First-principles data

Formula  Symmetry  Case  Functional  Remark  Surface energy [J/m2]  experiment
CaMg5La4(101) slab  P4/mmm  15.4 Å film  HSE03  doubtful: it includes the strain energy of another functional's geometry  0.85  -
Rh8Al(110) slab  I4/mmm  17.0 Å film  HSE06  doubtful: it includes the strain energy of another functional's geometry  2.21  -
Cd3Se2Te  Cc  (010) surface, 11.4 Å film  HSE06  -  0.25  -
Cu2NiAsS4(100) slab  I-42m  13.0 Å film  HISS  doubtful: it includes the strain energy of another functional's geometry  0.28  -
Ti2N2S(010) slab  Cmc21  8.9 Å film  PET-MAD-S 1.6 (machine-learned potential)  -  1.27  -
Mg2RuGa(10-10) slab  P63/mmc  14.9 Å film  r²SCAN+SOC  doubtful: it includes the strain energy of another functional's geometry  1.60  -
YAuSi(11-20) slab  P-6m2  10.7 Å film  SevenNet-0 (machine-learned potential)  -  1.11  -
HfZr4C5(110) slab  I4/mmm  4.7 Å film  r2SCAN  -  1.79  -
RhO2  Pa-3  (001) surface, 14.4 Å film  HSE06  doubtful: it includes the strain energy of another functional's geometry  1.69  -
WNi2(10-10) slab  P6/mmm  3.5 Å film  r2SCAN  -  2.88  -
Ru4Ni(001) slab  Immm  13.1 Å film  r2SCAN  -  2.81  -
AuCu4  I4/mmm  (110) surface, 7.7 Å film  HSE12s  doubtful: it includes the strain energy of another functional's geometry  1.15  Cu0.8Au0.2 (alloy): mean surface energy 1.16 J/m² (1123 K)
MnAu2Sn6(110) slab  Immm  11.1 Å film  r2SCAN  -  0.51  -
AgCuIn2Bi2  F222  (110) surface, 7.2 Å film  PBEsol  -  0.54  -
Nb6Mo5Cu(001) slab  Immm  20.2 Å film  PBEsol  -  2.92  -
CsLuTe2(11-20) slab  R-3m  4.4 Å film  HSE06  -  0.23  -
In2GaN3(10-10) slab  P-3m1  5.5 Å film  vdW-DF  doubtful: it includes the strain energy of another functional's geometry  1.66  -
Y5PtTe4(110) slab  I4/mmm  8.9 Å film  HSE06  doubtful: it includes the strain energy of another functional's geometry  0.51  -
LaPdAuAg(11-20) slab  R3m  11.5 Å film  PBEsol  -  1.10  -
KRhF6(11-20) slab  R-3  3.7 Å film  SevenNet-l3i5 (machine-learned potential)  -  0.13  -
CoPS(010) slab  Pmn21  4.4 Å film  PET-OMat-S (machine-learned potential)  -  1.27  -
SrMgGe3(001) slab  Cmcm  8.1 Å film  r2SCAN  doubtful: it includes the strain energy of another functional's geometry  0.66  -
Pt3Pd(0001) slab  P63/mmc  7.0 Å film  r2SCAN  -  1.46  -
Pb2SSe(110) slab  I41/amd  6.4 Å film  optB88-vdW  doubtful: it includes the strain energy of another functional's geometry  0.72  -
MgScPtAu(110) slab  F-43m  9.2 Å film  MACE-MPA-0 (machine-learned potential)  -  0.97  -
Hf2TiNbN4(11-20) slab  R3m  7.8 Å film  r2SCAN  -  2.63  -
Hf8Si(100) slab  I4/mmm  18.6 Å film  PET-OMat-S (machine-learned potential)  -  1.83  -
Cs3K2AuAs2(11-20) slab  R-3m  14.9 Å film  r²SCAN+SOC  doubtful: it includes the strain energy of another functional's geometry  0.34  -
LaRhSiN(100) slab  P4/nmm  4.0 Å film  SevenNet-l3i5 (machine-learned potential)  -  1.00  -
AlSb(100) slab  P42/mnm  15.0 Å film  optPBE-vdW  doubtful: it includes the strain energy of another functional's geometry  0.51  -
ZrVS4(010) slab  Pc  6.0 Å film  r2SCAN  -  0.28  -
KNa2VO4(100) slab  I-42m  14.3 Å film  r2SCAN  -  0.57  -